First-principles data

With SevenNet-l3i5 (machine-learned potential), we obtain for the (110) surface of RbKCdO2 [I4mm] (5.6 Å film) a specific surface energy of 0.1 J/m².
With PET-OMAD-S (machine-learned potential), we obtain for an In substitutional on Sn (InSn) (next to 1 Ag and 5 Sb) in AgSn5Sb4 [Fmmm, no. 69] (1 out of 15) a substitution energy E_sub of 0.1 eV.
Calculations on Ti5Ga11 [P4mm, no. 99] with r2SCAN yield an enthalpy of formation of -0.4 eV atom⁻¹.
With LDA, we obtain for the neutral Mo vacancy (VMo) in Ta2W2MoN5 [P-6m2, no. 187] (40-atom host supercell, chemical potentials taken from the elemental phases) (remark: doubtful: it includes the strain energy of another functional's geometry) a formation enthalpy of -0.4 eV.
With vdW-DF3-opt2, we obtain for AgAuSn8 [C222, no. 21] a V/N of 26 Å³ per atom.
Calculations on a Ti substitutional on Y (TiY) in Ba3YSb3 [C2/c, no. 15] (1 out of 4) with HSE06 yield a computed largest eigenvalue gap in the neighborhood of the Fermi level of 0.639 eV, a computed HOMO-LUMO gap of 0.639 eV, a net μ_spin per cell of 1 μ_B and a maximum spin magnetic moment on a single atom of 1.072 μ_B.
Experiment gives CdO (NaCl structure, Fm-3m) a Debye temperature of 255 K (diffraction, neutral-atom scattering factors, X-ray Debye-Waller factors). With r2SCAN, we obtain for wurtzite CdO a stiffness matrix element C44 of 19.57 GPa, a Poisson's ratio (Voigt–Reuss–Hill average) of 0.427, a polycrystalline longitudinal sound velocity of 4.292 km s⁻¹, a v_t (polycrystal) of 1.530 km s⁻¹ and a θ_D from the mean sound velocity of 204.3 K.
Calculations on Ti5Ru [P4/mmm, no. 123] with PBEsol yield a stiffness matrix element C33 of 167.1 GPa, a stiffness matrix element C44 of 74.30 GPa, a Poisson's ratio (Voigt–Reuss–Hill average) of 0.307, a polycrystalline longitudinal sound velocity of 6.063 km s⁻¹, a v_t (polycrystal) of 3.197 km s⁻¹ and a θ_D from the mean sound velocity of 424.6 K.
With PBEsol+SOC, we obtain for MnPt3O8 [R-3m] (remark: not the ground state) a maximum spin magnetic moment on a single atom of 2.809 μ_B and a magnitude of the largest atomic orbital magnetic moment of 0.026 μ_B.
Calculations on a Pb substitutional on Ta (PbTa) in Ta2WMo2Si3 [C2/c, no. 15] (1 out of 8) with LDA (remark: doubtful: it includes the strain energy of another functional's geometry) yield a substitution energy E_sub of 4.7 eV.
With PBEsol, we obtain for the (001) surface of WPt2 [Cmcm] (6.8 Å film) a specific surface energy of 2.3 J/m².
With r2SCAN+D3(BJ), we obtain for the (11-20) face of TiV2C2 [R-3m, no. 166] (5.9 Å slab) a specific surface energy of 3.9 J/m².
Calculations on the (110) face of FeCo4 [I4/m, no. 87] (8.8 Å slab) with HSE06 yield a net magnetic moment μ of 2.2 μB per atom.
Calculations on SrSn2O3 [Cmcm, no. 63] with PBEsol yield a hole effective mass (harmonic mean over directions) of 0.205 m_e.
With r2SCAN, we obtain for Ti3Nb2Ru6Al [Pmm2, no. 25] (remark: doubtful: the average over energy may be far from the value at the Fermi level itself, and can even change the other way) a mean density of states in a window of roughly ±0.4 eV centred on E_F of 0.449 states/eV per atom.
Calculations on the neutral Zr vacancy (VZr) (12-fold site) in Zr3B4 [Immm, no. 71] (35-site supercell) with r2SCAN+rVV10 yield a mean density of states in a window of roughly ±0.4 eV centred on E_F of 0.481 states/eV per atom.
With LDA, we obtain for Co substituting for Cr in TlCrO2Cl2 [Pmm2] (1 in 4) (remark: doubtful: the moment doesn't fit the electron count, so bands are partly filled on this k-mesh) a net μ_spin per cell of 10.81 μ_B and a maximum spin magnetic moment on a single atom of 2.661 μ_B.
Calculations on alpha-Ge with r2SCAN yield a computed VBM–CBM gap of 0.3 eV.
With rMS-RPBEl, we obtain for Ti4MnBi2 [I4/mcm] a mean density of states in a window of roughly ±0.4 eV centred on E_F of 0.761 states/eV per atom, a degree of spin polarisation around E_F of 13.64 % and a maximum spin magnetic moment on a single atom of 1.259 μ_B.
Calculations on Cu substituting for Ge in thortveitite-type In2Ge2O7 [C2/m] (1 in 6) with WC (remark: doubtful: it includes the strain energy of another functional's geometry) yield a substitution energy E_sub of 6.2 eV.
With PBEsol, we obtain for the (10-10) face of Ni2AuCuSn4 [P-3m1, no. 164] (7.0 Å slab) a vacuum work function of 4.3 eV.
Calculations on Mn6GeSi [Pm-3] with HSE06 (remark: doubtful: the result may owe much to the strain of another method's geometry) yield a net magnetic moment μ of 2.7 μB per atom.
With HSE06, we obtain for the neutral C vacancy (VC) in Zr3AlCN [P-3m1, no. 164] (36-site supercell) a mean density of states in a window of roughly ±0.4 eV centred on E_F of 0.355 states/eV per atom.
With HISS, we obtain for the (010) face of InGaSe3 [Cc, no. 9] (17.9 Å slab) an electron affinity χ of 4.4 eV.